Calculated properties

bilayer of boron phosphide on MoSSe (S-Mo-Se from the bottom) in AbA Ba stacking, site letters run upward, cations lowercase and anions uppercase, layers constrained to equal in-plane lattice constants by optB86b-vdW (remark: not checked against measurements) → change in electrostatic potential from the bottom vacuum to the top vacuum 854.3 mV, in-plane rigid-layer mode frequency 13.0 cm^-1, layer-breathing mode (LBM) frequency for rigid layers 53.3 cm^-1